Simulation summary

We ran PET-OMAD-S (machine-learned potential) on In3Bi3Se3S5 (P1) and found that its transverse elastic wave velocity in the polycrystal is 1.362 km s⁻¹ and its θD from elastic constants is 151.8 K. We ran DFT-r2SCAN on ordered Ta0.75Nb0.25NiSi (Pm, No. 6) and found that its transverse elastic wave velocity in the polycrystal is 3.225 km s⁻¹ and its θD from elastic constants is 453.1 K. When MgFe4Rh5 (P4/mmm) is calculated with DFT-r2SCAN, the transverse elastic wave velocity in the polycrystal is 3.250 km s⁻¹ and the θD from elastic constants is 450.6 K. We ran DFT-PBEsol on Ag2HgSeI2 (Cmc21) and found that its transverse elastic wave velocity in the polycrystal is 1.021 km s⁻¹ and its θD from elastic constants is 108.8 K. We ran N12 on Mg6STe3Se2 (C2/m, No. 12) and found that its transverse elastic wave velocity in the polycrystal is 2.906 km s⁻¹ and its θD from elastic constants is 340.6 K. We ran DFT-PBEsol on BiNa2Rb4As (C2/m, No. 12) and found that its transverse elastic wave velocity in the polycrystal is 1.464 km s⁻¹ and its θD from elastic constants is 143.1 K. When RhCoV3Nb3 (R3, No. 146) is calculated with HISS, the transverse elastic wave velocity in the polycrystal is 3.474 km s⁻¹ and the θD from elastic constants is 473.3 K. We ran DFT-PBEsol on CrRh (Cmmm) and found that its transverse elastic wave velocity in the polycrystal is 2.798 km s⁻¹ and its θD from elastic constants is 405.1 K. We ran MACE-MPA-0 (machine-learned potential) on GaAl5Co5 (Imm2, No. 44) and found that its transverse elastic wave velocity in the polycrystal is 3.986 km s⁻¹ and its θD from elastic constants is 568.9 K. We ran DFT-r2SCAN on Zn2Cd4S5Se (P1) and found that its transverse elastic wave velocity in the polycrystal is 2.112 km s⁻¹ and its θD from elastic constants is 245.8 K. We ran DFT-PBEsol on Fe8Si (I4/mmm) (remark: doubtful) and found that its transverse elastic wave velocity in the polycrystal is 4.162 km s⁻¹ and its θD from elastic constants is 631.4 K. When PbCa3Ge2O8 (C2, No. 5) is calculated with DFT-HSE06, the transverse elastic wave velocity in the polycrystal is 2.678 km s⁻¹ and the θD from elastic constants is 365.9 K. When ordered Zr1.5Ti0.5V3Ir (R3m, No. 160) is calculated with PET-MAD-S 1.6 (machine-learned potential), the transverse elastic wave velocity in the polycrystal is 2.509 km s⁻¹ and the θD from elastic constants is 330.5 K. When PdCu2Pt3Rh3Ti3 (P-1, No. 2) is calculated with DFT-r2SCAN, the transverse elastic wave velocity in the polycrystal is 2.950 km s⁻¹ and the θD from elastic constants is 406.1 K. When GaIr3Ni3Fe5 (C2, No. 5) is calculated with PET-OMat-S (machine-learned potential), the transverse elastic wave velocity in the polycrystal is 2.812 km s⁻¹ and the θD from elastic constants is 404.3 K. When ordered Ta0.75Nb0.25Ni (I4mm, No. 107) is calculated with DFT-r2SCAN, the transverse elastic wave velocity in the polycrystal is 2.576 km s⁻¹ and the θD from elastic constants is 354.5 K. When ordered Y3GaSe4.5S1.5 (P1, No. 1) is calculated with MACE-MPA-0 (machine-learned potential), the transverse elastic wave velocity in the polycrystal is 2.222 km s⁻¹ and the θD from elastic constants is 250.5 K. When BiCu6SbTe8 (Amm2, No. 38) is calculated with MACE-MPA-0 (machine-learned potential), the transverse elastic wave velocity in the polycrystal is 1.255 km s⁻¹ and the θD from elastic constants is 137.3 K. When TiTa2Mo (Immm) is calculated with DFT-PBEsol, the transverse elastic wave velocity in the polycrystal is 2.401 km s⁻¹ and the θD from elastic constants is 313.6 K. When ordered In0.25Al0.75As0.25P0.75 (Pmm2, No. 25) is calculated with DFT-PBEsol, the transverse elastic wave velocity in the polycrystal is 3.448 km s⁻¹ and the θD from elastic constants is 407.0 K. We ran DFT-PBEsol on CoNi3Cu2 (P-3m1) and found that its transverse elastic wave velocity in the polycrystal is 3.098 km s⁻¹ and its θD from elastic constants is 468.2 K. We ran SevenNet-l3i5 (machine-learned potential) on ordered Ba0.5Sr0.5PtIn2 (P-1, No. 2) and found that its transverse elastic wave velocity in the polycrystal is 1.215 km s⁻¹ and its θD from elastic constants is 136.6 K. We ran PET-MAD-S 1.6 (machine-learned potential) on ordered Y2Te0.5S0.5Se2 (Cm, No. 8) and found that its transverse elastic wave velocity in the polycrystal is 2.474 km s⁻¹ and its θD from elastic constants is 264.4 K. When Al2Au2YSr (Pmn21, No. 31) is calculated with MACE-MPA-0 (machine-learned potential), the transverse elastic wave velocity in the polycrystal is 1.840 km s⁻¹ and the θD from elastic constants is 217.3 K.